We ran transition-state theory on optB88-vdW//r²SCAN+rVV10 on the reaction HfCl4 → HfCl3* + Cl* at a full inhibitor layer of butyl(dimethylamino)dimethylsilane (bound by SiMe2(nBu)(NMe2) → SiC8H20N* + ½ H2; 2.0 per nm²) on W (110), bare (at a gas pressure of 10 Pa, in a 1.48 nm² simulation cell) (remark: not checked against measurements; from a constrained structure, not a true saddle; the inhibitors move aside, over an unknown barrier; the top may be a constrained point on the way into the layer; with estimated vibrations) and found that its lg(k_rev/s⁻¹), T = 250 °C is 6.7 and its log10(forward TOF / s⁻¹) at 250 °C, without the back reaction is 4.1.
When a Si atom (in Cl2HSi; bonded to H and 2 Cl, and to Ti of the surface) of reacted SiHCl3 (split into Cl2HSi (on Ti) and Cl (on Ti)) on clean TiN(100) (coverage = 0.86/nm2) is calculated with RPBE ΔSCF on r²SCAN+rVV10 geometries (remark: its lab check passed, but had no case like this; other products may be lower), the Si 2p3/2 XPS peak position on a Fermi-referenced binding-energy scale calibrated with one measured line is 101.11 eV.
We ran r²SCAN-D4//rev-vdW-DF2 on solid Hf(C11H19O4)2(NEt2)2 (C11H19O4 has SMILES CC(C)(C)OC(=O)C=C([O-])OC(C)(C)C) (molecular crystal in P-1 with Z = 4 in the primitive cell, ordered approximant of a disordered structure) (remark: the same calculation in rev-vdW-DF2 missed its lab check on differences between like compounds) and found that its electronic sublimation energy (no vibrational corrections) is 148.8 kJ mol⁻¹, its sublimation enthalpy at 298 K, estimated as the static lattice energy magnitude minus 2RT is 143.8 kJ mol⁻¹ and its change in D4 dispersion energy on sublimation (static, gas minus crystal) is 103.4 kJ mol⁻¹.
When Al on Si's site in WSi2 in I4/mmm is calculated with PBEsol (remark: not checked against measurements), the formation energy relative to the most stable Al site in the extreme W-rich limit, where a native defect has zero formation energy is 0.00 eV, the formation energy relative to the most stable Al site in the extreme Si-rich limit, where a native defect has zero formation energy is 0.91 eV and the formation energy relative to the most stable Al site, at the midpoint of the chemical potential range is 0.00 eV.
When the reaction Ru(dmbd)(CO)3 → Ru(dmbd)(CO)2* + CO (Ru(dmbd)(CO)3 = tricarbonyl(2,3-dimethylbutadiene)ruthenium) on Mo native oxide, modeled as a-MoO3 with 4.1 OH/nm² (surface cell area 1.46 nm²) is calculated with r²SCAN+rVV10 (remark: this method missed its lab check on barriers; an approximate top, which may be no true saddle; an electron probably moves on adsorption; its electronic state is in doubt; one patch of a glass that a learned potential made), the activation barrier from the adsorbed state is 0.98 eV.
We ran optB88-vdW//r²SCAN+rVV10 on the reaction [C4H10O3P]H* + HfCl4 → [C4H10O3P]HfCl3* + HCl at a full inhibitor layer of butylphosphonic acid (bound by BuPO3H2 + OH* → PC4H10O3* + H2O; 3.4 per nm²), less one molecule per cell, on a-TiO2 slab with 4.1 surface OH per nm² (surface cell area 1.46 nm²) (remark: not checked against measurements; an unconfirmed saddle; one patch of a glass that a learned potential made; the reference layer relaxed to a lower form) and found that its apparent activation energy relative to the separated reactants is -0.71 eV and its activation barrier from the adsorbed state is 0.68 eV.
When the point defect Al_W in Al5W in P6322 is calculated with r²SCAN, the point-defect relaxation volume from a 216-site supercell calculation is 6.2 Å³.
When the reaction Si-O + HCl → Si-Cl + H-O of one molecule with one Si-O bond in FSG (SiOF) with 7 at.% F (modeled as Si36F8O68) (local geometry of one site selected for a low transition state: Si–O 1.62 Å, Si–O–Si 131°, 4 O nearest neighbours at the attacked Si, 2 Si at the leaving O) is calculated with r²SCAN+rVV10 (remark: the glass is a bond-switching model), the zero-point energy correction to the pre-reaction complex energy (relative to the free gas and the empty glass) is 0.05 eV and the ZPE correction to the reaction energy (from the gas-phase molecule and pristine glass) is 0.14 eV.
We ran HSE06-D3(BJ)//r²SCAN+rVV10 on a full inhibitor layer of methanesulfonic acid (bound by MeSO3H + OH* → CH3SO3* + H2O) on amorphous Al2O3 with 7.2 OH per nm² (1.11 nm² cell, 3.6 molecules per nm²) (remark: r2SCAN+rVV10 missed its lab check on layers' densities and losses; one patch of a glass that a learned potential made; the slab has a lower form) and found that its total reaction energy of the layer divided by its number of molecules is -1.14 eV and its ΔE for re-adding the most weakly bound molecule to the layer is -0.87 eV.
When the gas-phase reaction Ru(Me-amd)2(CO)2 + NH3 → Ru(NH2)(Me-amd)(CO)2 + HMe-amd (Me-amd: N,N'-dimethylacetamidinato) is calculated with CCSD(T)//PBE0-D3(BJ) (remark: not checked against measurements), the reaction enthalpy at 298 K is 128.5 kJ mol⁻¹.
We ran RPBE//r²SCAN+rVV10 on the reaction F(g) → F(surface) on F/Ir(111) with 1.3 F atoms nm⁻² adsorbed on the originally clean surface (0.76 nm² supercell) (remark: r2SCAN+rVV10 missed its lab check) and found that its mean energy change of the reaction on going from zero to this coverage is -3.17 eV.
When cleavage on the (100) plane of TaC in Fm-3m (cut between atomic planes 2.23 Å apart, with Ta and C outermost on both sides) is calculated with r²SCAN, the decohesion stress at 0.15 Å opening without atomic relaxation is 25.5 GPa, the decohesion stress at 0.3 Å opening without atomic relaxation is 35.8 GPa, the decohesion stress at 0.39 Å opening without atomic relaxation is 37.0 GPa, the decohesion stress at 0.45 Å opening without atomic relaxation is 36.6 GPa, the decohesion stress at 0.6 Å opening without atomic relaxation is 33.5 GPa and the decohesion stress at 0.8 Å opening without atomic relaxation is 26.8 GPa.
We ran r²SCAN+rVV10 on the reaction O-GaCl2* + H2O → O-GaCl(OH)* + HCl (co-reactant's ligand exchange; following O-H* + GaCl3 → O-GaCl2* + HCl; the grafted Ga is bonded to one O and one OH of the surface) on OH-functionalized amorphous InGaZnO4 (6.9 groups/nm²) (cell area 1.16 nm²) (remark: one patch of a glass that a learned potential made) and found that its change in zero-point energy from the adsorbed initial state to the transition state is -0.15 eV, its ZPE correction to the TS energy (relative to separated reactants) is -0.04 eV, its ΔZPE of adsorption prior to reaction is 0.12 eV and its change in zero-point energy from isolated reactants to isolated products is -0.07 eV.
We ran LDA on r²SCAN+rVV10 geometries on a Pca2_1 ZrO2 (110) slab in vacuum (8 cation layers) (P ∥ c, 1 HF(ads) per face, 37 Å² cell) (remark: not checked against measurements) and found that its surface energy (mean of both faces, relative to the crystal and free HF at 0 K) is 0.52 J m⁻², its E − E_ref (ref.: bulk monoclinic P21/c with isolated HF at 0 K) is 191.8 meV per cation, its energy of the uncleaved crystal above the bulk monoclinic phase (space group P21/c) is 40.1 meV per cation and its mean HF uptake energy per molecule, relative to the adsorbate-free film (negative if downhill) is -2.782 eV.
We ran RPBE on the Ni-doped (10-12)[1-210] symmetric tilt GB in hcp Ru (0.69 nm² per solute atom) (remark: the same calculation in r2SCAN missed its lab check) and found that its solute segregation energy to the lowest-energy site from a substitutional site in bulk Ru (negative if bound) is -0.48 eV.
When the reaction O-H* + Si2Cl6 → O-Si(SiCl3)Cl2* + HCl (first ligand exchange; SiCl3 = trichlorosilyl) on hydroxylated bixbyite In2O3(111) with 3.4 bridging OH/nm² (1.78 nm² supercell) is calculated with transition-state theory on HSE06-D3(BJ)//r²SCAN+rVV10 (remark: r2SCAN+rVV10 missed its lab check on barriers; other bonds change too), the log10 of the rate coefficient in s⁻¹ for crossing the barrier out of the adsorbed state at 100 °C is 7.3, the log10 of the rate coefficient in s⁻¹ for crossing the barrier out of the adsorbed state at 200 °C is 8.3, the log10 of the rate coefficient in s⁻¹ for crossing the barrier out of the adsorbed state at 300 °C is 8.9 and the log10 of the rate coefficient in s⁻¹ for crossing the barrier out of the adsorbed state at 400 °C is 9.4.
We ran RPBE//r²SCAN+rVV10 on the reaction H* + H* → H2(g) (recombinative desorption) at the two atoms of one dimer (Ge-H and Ge-H) on otherwise Cl-passivated Si(001)-2×1 surface (2.36 nm² supercell) (remark: r2SCAN+rVV10 missed its lab check on barriers) and found that its activation energy barrier (E_a) is 2.08 eV and its reverse barrier from the adsorbed products is 1.02 eV.
We ran r²SCAN on an interstitial Sb impurity in carbon-doped silicon oxide (SiCOH) with 2 CH3 per 3 Si (charge -1 e, most stable site in each amorphous cell, cell-averaged) (remark: this method missed its lab check; the glass is a bond-switching model) and found that its shortest interatomic distance from Sb is 2.21 angstrom.
When B on Mg's site next to a vacancy of O in MgO in Fm-3m (in its lowest form at each charge) is calculated with HSE06 (remark: not checked against measurements), the change in defect formation energy at -1.5% volumetric strain under hydrostatic deformation, charge state +1, Fermi level at the VBM is 48 meV, the change in defect formation energy at +1.5% volumetric strain under hydrostatic deformation, charge state +1, Fermi level at the VBM is -59 meV, the formation energy shift for q = +1 at E_F = E_V under -2% in-plane biaxial strain on (001), energetically preferred orientation is 80 meV, the formation energy shift for q = +1 at E_F = E_V under +2% in-plane biaxial strain on (001), energetically preferred orientation is -124 meV, the E_form(ε = -1%) − E_form(ε = 0), uniaxial σ ∥ [110], q = +1, E_F = E_V, lowest-energy orientation is 16 meV and the E_form(ε = +1%) − E_form(ε = 0), uniaxial σ ∥ [110], q = +1, E_F = E_V, lowest-energy orientation is -11 meV.
When the etch step (*O)2SiF2 + MeOH(g) → (*O)SiF2(OCH3) + *OH (MeOH breaking the Si-O back bond; once the site has reacted with 1 HF) on low-cristobalite SiO2(101) carrying 4.9 single silanol (≡Si–OH) sites per nm² (cell area 1.63 nm²) is calculated with rev-vdW-DF2//r²SCAN+rVV10 (remark: not checked against measurements), the adsorption energy E_ads before reaction (negative = exothermic) is -0.77 eV, the E(product) − E(separated reactants) is -0.03 eV and the relative energy of the product at the best site found (separated reactants as zero) is -0.26 eV.
When the reaction SiMe2(C2H4CF3)(NMe2) → C7H15F3NSi* + H* (by C-H scission; SiMe2(C2H4CF3)(NMe2) = (dimethylamino)dimethyl(3,3,3-trifluoropropyl)silane) on Cu (111), bare (at a gas pressure of 10 Pa, in a 0.88 nm² simulation cell) is calculated with transition-state theory on r²SCAN+rVV10 (remark: this method missed its lab check on sticking probabilities; assumes that the H is carried off; crowded by its periodic images), the log10 of the site-normalized net reaction rate in s⁻¹ at 150 °C, with competing channels neglected is 0.5, the log10 of the site-normalized net reaction rate in s⁻¹ at 250 °C, with competing channels neglected is 0.0, the log10 of the site-normalized net reaction rate in s⁻¹ at 350 °C, with competing channels neglected is -0.3 and the log10 of the site-normalized net reaction rate in s⁻¹ at 450 °C, with competing channels neglected is -0.4.
When an O vacancy (charge +1; the missing O was bonded to 3 Ga; nearest metals Ga at 1.8 Å, Ga at 2.2 Å, Ga at 2.4 Å, Ga at 3.4 Å and Ga at 3.5 Å) in amorphous In-Ga oxide (In:Ga = 1:5) is calculated with r²SCAN (remark: not checked against measurements; a learned potential made the glass; this form is never the stable one in HSE06), the standard deviation of the complete electron paramagnetic resonance line shape from hyperfine coupling to indium, gallium and hydrogen nuclei is 51.5 mT, the rms width of the whole ESR spectrum from In, Ga and H hyperfine coupling with the dominant nucleus omitted is 27.3 mT and the participation ratio (PR) of the spin density as a fraction of a roughly 180-atom cell is 0.043.
When an N vacancy with added O near the interface of Al2O3 on GaN(0001) (1.5 Å inside GaN from interface 1, Al2O3/GaN on the (0001) Ga face) is calculated with TASK (remark: one site in one model; the same calculation in HSE06 missed its lab check), the energy of the +1/-1 transition level relative to the valence-band edge of GaN is 3.00 eV.
When (Mg, Ta)-codoped w-GaN with Mg on 16.7% and Ta on 8.33% of cation sites (zero external stress, random alloy modelled by one Ga36Mg8Ta4N48 SQS) is calculated with LDA (remark: not checked against measurements), the ε_⊥^S (static, E ⊥ c) is 10.35 and the ε_∥(0) for E ∥ c at fixed strain is 11.64.